crystal, space group, system, functional, remark, result
non-crystalline In-Ga oxide of metal composition In:Ga = 1:5, -, "Ga atom (bonded to 5 O; to 4 O without the defect; 3.97 Å from the defect) at interstitial H (charge -1; as a hydroxyl; nearest metals Ga at 2.2 Å, In at 2.6 Å, Ga at 2.8 Å, Ga at 2.8 Å and Ga at 3.1 Å)", r²SCAN, "such values missed their lab check; a learned potential made the glass; metals trap two of the electrons, and in HSE06 such forms are almost never as stable as charge +1; includes a lasting rearrangement of the glass", quadrupole coupling C_Q of ⁷¹Ga 10.1 MHz; field-gradient asymmetry η 0.87
titanium disilicide, Fddd, "fluorine atoms randomly occupying silicon lattice sites, 2.9 per 100 lattice sites, or 4% of the Si sites", r2SCAN on PBEsol geometries, -, rough share of the projected density of states at the Fermi level (on Ti) 81 %; rough share of the projected density of states at the Fermi level (on Si) 18 %; rough share of the projected density of states at the Fermi level (on F) 1 %
interstitial oxygen just below the Al/Co-terminated (110) surface of CoAl, -, "the most weakly bound atom of an adsorbed layer of 4.4 O atoms/nm² (3 per cell), with the others left on the surface, most stable site 2.15 to 4.3 Å deep", r2SCAN+rVV10 on rescaled rev-vdW-DF2 geometries, "the same calculation in rev-vdW-DF2 missed its lab check on pure metals; the slab may have a lower magnetic state; magnetic, but relaxed without spin", energy relative to O on the surface 3.43 eV
"PtF4* → PtF3* + F* step on PtSi(011) with Si termination, axes b < a < c, and 12.7 Pt per nm² preadsorbed", -, 1.58 nm² cell, harmonic transition-state theory on RPBE//rev-vdW-DF2, "the surface itself rearranges; the layer rearranges into a lower form than its reference; an adsorbed state may be short-lived; the layer has a lower arrangement that the search missed; counts from the reactant's rearranged layer; the top may be too high, as its layer is in a higher form than the reactant's; the layer is metastable", log10 of the forward rate constant in s⁻¹ (200 °C) 13.0; log10 of the forward rate constant in s⁻¹ (300 °C) 13.1; log10 of the forward rate constant in s⁻¹ (400 °C) 13.1
α-cristobalite SiO2(101) with single silanols (one OH per surface Si) at 4.9 per nm², -, "reaction O-Cu(dmap)* + HCOOH → O-Cu(O2CH)* + Hdmap (co-reactant's ligand exchange; following O-H* + Cu(dmap)2 → O-Cu(dmap)* + Hdmap; the grafted Cu is bonded to one O and one OH of the surface; dmap = 1-dimethylamino-2-propoxo), 1.63 nm² cell", r2SCAN+rVV10, the reference surface relaxed to a lower form, zero-point correction to the activation barrier (from the adsorbed state) -0.02 eV; zero-point correction to the transition-state energy (relative to the separated reactants) -0.02 eV; zero-point correction to the adsorption energy before reaction 0.00 eV
Si-for-Hf substitution in the TiN(001)/a-HfO2/TiN(001) stack, -, "3.1 Å from the electrode's outer plane at interface 1, in the amorphous HfO2, at a site bonded to 1 N + 5 O, 8.6×10¹³ per cm²", PBEsol, one site in one model; the defect moves or rebonds away from this site; includes a wider rearrangement of the stack; only its sign was checked against measurements, shift of the electron barrier (positive if the effective work function rises) -0.09 eV
HI adsorbed on Al-terminated Al3Ti(110) precovered with 6.4 I per nm², -, 1.4 nm² cell, rev-vdW-DF2, the layer has a lower arrangement that the search missed, I-H bond length within the adsorbate 1.65 Å
"EtOH adsorbed on Ge(111), with one H on each top Ge atom", -, "coverage 0.80 per nm², intact", rev-vdW-DF2//r2SCAN+rVV10, not checked against measurements, adsorption energy (negative if bound) -0.20 eV
"NH2/OH/NH-terminated a-Si2N2O (1.7, 3.4 and 3.4 groups/nm², respectively)", -, "etch step (*N)(*O)2Si(NH2) + HF(g) → (*N)(*O)2SiF + NH3(g) (HF replacing NH2), at the Si that starts bonded to O at 1.63, O at 1.64, N at 1.71 and N at 1.72 Å, whose 1.71 Å bond breaks, 1.18 nm² cell", RPBE//r2SCAN+rVV10, "not checked against measurements; one patch of a glass that a learned potential made; one site of one small amorphous model; the surface is metastable, as it has a lower form", adsorption energy before reaction (negative if bound) -0.61 eV
non-crystalline Ga-Zn oxide of metal composition Ga:Zn = 1:1, -, "Ga atom (bonded to 4 O; 3.03 Å from the defect) at interstitial H (charge -1; as a hydroxyl; nearest metals Zn at 2.2 Å, Ga at 2.5 Å, Zn at 2.5 Å, Zn at 2.7 Å and Ga at 3.0 Å)", r²SCAN, "not checked against measurements; a learned potential made the glass; metals trap two of the electrons; without the cell's charged background, about 0.2 eV higher per unit of positive charge; with the core hole its sign may differ", initial-state Ga 1s binding-energy shift (relative to its element's mean in the defect-free film) -0.09 eV; initial-state Ga 1s binding-energy shift (relative to the same atom without the defect) -0.21 eV
"F-covered GaAs(110) at a coverage of 13.3 F atoms/nm², starting from the clean surface", -, "removal of one surface atom as GaF(g), 1.35 nm² cell", HSE06//r2SCAN+rVV10, "not checked against measurements; a rebuilt layer, which a real surface needn't reach; an upper bound", "removal energy (at the easiest site found, with any ligands taken from the surface) 4.45 eV"
non-crystalline In-Zn oxide of metal composition In:Zn = 2:1, -, "In atom (bonded to 6 O at 2.09 to 2.26 Å), defect-free, quenched sample 6", HSE06 on r2SCAN geometries, "such values missed their lab check, which had only other elements; a learned potential made the glass", quadrupole coupling C_Q of ¹¹⁵In 201 MHz
pristine cobalt (0001) substrate, -, "C atom (bonded to H and 2 N; C-N 1.33 to 1.35 Å) of intact adsorbed 1,2,4-triazole, coverage 1.19 per nm²", RPBE ΔSCF on r2SCAN+rVV10 geometries, "its lab check passed, but had no case like this", "core-level C 1s binding energy (from the Fermi level, calibrated to one measured line) 285.72 eV"
near-surface diffusion of atomic F into the Mo(111) slab, -, "1.9 F atoms/nm², from its most stable site on the surface to that up to 2.15 Å deep", r2SCAN+rVV10 on rescaled rev-vdW-DF2 geometries, not checked against measurements, overall barrier (without zero-point energy) 6.02 eV
"SiMe3(NMe2) adsorbed on bare Si(111), with adatoms and rest atoms (2×2)", -, "coverage 0.65 per nm², intact", ωB97M-V//r2SCAN+rVV10, the same calculation in r2SCAN+rVV10 missed its lab check, adsorption energy (negative if bound) -1.83 eV
C-type dysprosium oxide, -, "Er_Dy center, on the 8a site with 6 O neighbours at a mean 2.28 Å", r2SCAN with HSE06 band edges, -, only stable charge 0.00 e
the reaction RhCp(CO)2* → RhCp(CO)* + CO* on Rh(211), -, -, harmonic transition-state theory on optB88-vdW//rev-vdW-DF2, the same calculation in rev-vdW-DF2 missed its lab check on barriers; a bond is so stretched that an adsorbate may be little more than its pieces; the path may not begin at the reactant's pose; it probably has a faster way to split, log10 of the forward rate constant in s⁻¹ (200 °C) 11.3; log10 of the forward rate constant in s⁻¹ (300 °C) 11.6; log10 of the forward rate constant in s⁻¹ (400 °C) 11.8
Al4Sb3As, P-43m, "N_Sb center, an ordered alloy", HSE06, -, "distance from the N atom to its nearest neighbour, Al (charge 0) 2.03 Å; displacement of the N atom from the lattice site (charge 0) 0.01 Å"
pristine gold (111) substrate, -, "surface Au atom (bonded to 9 Au, and to Ti of the adsorbate; level with the adsorbate-free surface's top heavy atom; one of 3 alike) beside the adsorbed product of the step TiCl4 → TiCl3* + Cl*, coverage 0.86 per nm²", PBEsol ΔSCF on r2SCAN+rVV10 geometries, "its lab check passed, but had no case like this; the real surface's full reconstruction is left out; the product may have lower forms", "core-level Au 4f7/2 binding energy (from the Fermi level, calibrated to one measured line) 83.79 eV; core-level Au 4f7/2 binding-energy shift (relative to the substrate's own line) -0.15 eV"
4H-silicon carbide, -, "Mg_Si–P_Si, 4H polytype, charge +1, spin 1, on the quasi-cubic site of Si and the quasi-cubic site of Si, about C1 symmetry, nucleus: Mg with 4 C at 2.08 to 2.15 Å, part of the defect, 2.15 Å from the atom with the most spin", r2SCAN on HSE06 geometries, -, quadrupole coupling eQVzz/h of ²⁵Mg -12.2 MHz; net spin on the atom (in its Voronoi cell) 0.097 electrons
"HBr adsorbate on hydroxylated monoclinic ZrO2(-111) with surface densities of 2.3 nm⁻² terminal OH, 2.3 nm⁻² bridging OH and 2.3 nm⁻² H2O", -, "coverage 0.75 per nm², intact", HSE06-D3//r2SCAN+rVV10, "not checked against measurements; at best metastable, as a reacted form is lower in r2SCAN+rVV10", adsorption energy (negative if bound) -0.47 eV
amorphous In-Ga-Zn oxide (In:Ga:Zn = 1:3:2), -, "O atom (bonded to 1 In, 1 Ga and 2 Zn; 3.49 Å from the defect) at interstitial H (charge -1; as H on metal; nearest metals Zn at 1.8 Å, In at 2.0 Å, Zn at 2.0 Å, Ga at 3.1 Å and Zn at 3.6 Å)", r²SCAN, "not checked against measurements; a learned potential made the glass; usually not the lowest form at this charge; includes a lasting rearrangement of the glass; without the cell's charged background, about 0.2 eV higher per unit of positive charge; with the core hole its sign may differ", initial-state O 1s binding-energy shift (relative to its element's mean in the defect-free film) 0.18 eV; initial-state O 1s binding-energy shift (relative to the same atom without the defect) -0.14 eV
"isolated Re atom on defective free-standing ML 1H-WSe2 (one V_Se, upper Se sublayer)", -, at the transition state for passing through, r2SCAN+rVV10, -, deformation energy of the sheet 5.90 eV
monoclinic HfO2, P21/c, "Sc on Hf's site next to Ti on Hf's site, charge 0, spin 1/2, about C1 symmetry, nucleus: O with 3 Hf at 2.03 to 2.16 Å, 2.85 Å from the atom with the most spin", r2SCAN on HSE06 geometries, "a lower, rearranged state exists; in a test radical the isotropic part was over 25% off the all-electron value", isotropic ¹⁷O hyperfine coupling a -7.83 MHz; axial ¹⁷O hyperfine coupling b (A∥ = a + 2b) -8.29 MHz